When MgCoGe (P4/nmm) is calculated with DFT-r2SCAN, the average volume per atom is 15.2 Å³ per atom.

When WCuAl4 (I4/mmm) is calculated with DFT-HSE06, the theoretical band-gap energy is 0.00 eV.

When K2InBiCl6 (R3, no. 146) is calculated with DFT-HSE06, the theoretical direct band gap is 3.081 eV.

When MgCdZn2S4 (R3m, no. 160) is calculated with PET-MAD-S 1.6 (machine-learned potential), the lowest zone-center optical phonon frequency (negative if imaginary) is 36.92 cm^-1, the lattice thermal conductivity (κ_xx + κ_yy + κ_zz)/3 at room temperature is 8.671 W/m-K, the lattice thermal conductivity κ_⊥ (normal to c) at room temperature is 10.85 W/m-K, the κ_ph ∥ c at room temperature is 4.312 W/m-K and the orientation-averaged phonon thermal conductivity at room temperature for isotopically pure material is 9.053 W/m-K.

When Pt5Zn (Cmmm) is calculated with SCAN+rVV10 (remark: doubtful: it includes the strain energy of another functional's geometry), the formation enthalpy is -0.28 eV atom⁻¹.

When Ca3Hf3Sb2P4 (P-1, no. 2) is calculated with r²SCAN+SOC (remark: doubtful: it includes the strain energy of another functional's geometry), the formation enthalpy is -1.22 eV atom⁻¹.

We ran SevenNet-l3i5 (machine-learned potential) on TaV2MoO6 (R3, no. 146) (external pressure of 5 GPa) and found that its lowest zone-center optical phonon frequency (negative if imaginary) is 133.7 cm^-1.

We ran SCAN on TaO (R-3m, no. 166) (external pressure of 8 GPa) and found that its electronic DOS in a window of about ±0.2 eV centered on the Fermi energy is 0.385 states/eV per atom and its mean Fermi velocity ⟨v_F⟩ is 8.469 10⁵ m/s.

When Ba3InO (Pm-3m, no. 221) ((001)-plane biaxial strain: +3%) is calculated with rev-vdW-DF2, the electronic DOS in a window of about ±0.2 eV centered on the Fermi energy is 0.919 states/eV per atom.

When MgTiCuIn (P4mm, no. 99) is calculated with DFT-r2SCAN, the phonon-limited in-plane resistivity ρ_ab at room temperature is 42.26 μΩ-cm, the ρ_c (phonon-limited, 300 K) is 42.08 μΩ-cm, the EPC constant λ is 0.404 and the electron mean free path λ (300 K) is 4.281 nm.

We ran DFT-r2SCAN on Cu3Sb (I4/mmm, no. 139) (in the unit cell of Ni3Sb) and found that its mean NN distance is 2.595 Å and its avg. NN distance at the Cu site (12 neighbors) is 2.610 Å.

When ZrCoNiSi2 (I-4m2, no. 119) ([001] axis strained by +2%, remaining dimensions unchanged) is calculated with DFT-r2SCAN, the lowest zone-center optical phonon frequency (negative if imaginary) is 157.4 cm^-1.